Calculated properties

Au2SiTe4, (101) film, about 10 Å thick (on the ordered crystal's own axes), with S for the outermost Te
functional: hybrid DFT (HSE06)
workfunction: 5.6 eV

PdBaGe₃, (100) film, ~9 Å thick, outermost Pd replaced by Pt
functional: vdW-DF3-opt2
workfunction: 4.0 eV

tetragonal Al₅Co₂Hf(1 0 0) surface [I4/mmm], thickness t = 3.9 Å
functional: PET-OMat-S (machine-learned potential)
surface energy per unit area: 1.9 J m-2

rhombohedral Ag₆Pd₇ [R3̄m], neutral silver vacancy (16-fold site), 52-site supercell
functional: TM
density of states within about 0.4 eV of the Fermi energy: 0.614 states/eV per atom